Calculated properties

r2SCAN+rVV10 with HSE06 band edges run on YSbS3 in P2_1/m, V_Y, optimal growth conditions for forming the defect (remark: further charges may be stable) finished: defect formation energy at mid-gap = 0.87 eV
r2SCAN with HSE06 band edges run on SrGa2Si2O8 in C2/c, H_i, optimal growth conditions for forming the defect finished: defect formation energy at mid-gap = 0.47 eV
r2SCAN with HSE06 band edges run on AgBS2 in R3c, V_Ag, optimal growth conditions for forming the defect (remark: further charges may be stable) finished: defect formation energy at mid-gap = -0.02 eV
r2SCAN with HSE06 band edges run on clinopyroxene CaZnGe2O6, H_i, optimal growth conditions for forming the defect finished: defect formation energy at mid-gap = 0.27 eV